Simulation summary

According to r2SCAN0, Sc2In2Se5S [Cm] has a theoretical smallest direct gap of 2.388 eV.

According to LC-ωPBE, orthorhombic Hf2N2S [Immm, orthorhombic] has a theoretical smallest direct gap of 8.343 eV.